DFT results

Compound	Space group	System	Functional	Calculated direct gap Eg,dir [eV]
Pb2ZrTiO6	Imm2, #44	+3% shear strain between [010] and [001]	HSEsol	4.235